First-principles data

Crystal, Space group, System, observed, Functional, Result
Au1 Hf1 Ni4, F-43m, -, -, DFT-PBEsol, density 13.34 g/cm3; energy above the convex hull of competing phases -108 meV per atom; total density of states (TDOS) at E_F 0.64 per eV per atom
Ho6P5, C2/m, (131) surface, -, DFT-r2SCAN, adsorption energy of intact NH3 (r²SCAN) -1.03 eV
wurtzite MgS, P63mc, -, "MgS (cubic, Fm-3m): density 2.68 g/cm³ (298 K)", HSE06+D3, computed direct band gap 4.72 eV; density 2.14 g/cm3; energy above the convex hull of competing phases 108 meV per atom
(010)-oriented Ga1 Ge1 Ti1 surface, Cmcm, -, -, DFT-r2SCAN, vacuum work function 4.16 eV